With DFT (PBEsol), we obtain for KInO2 (space group P63/mmc) a bulk modulus of 96 GPa.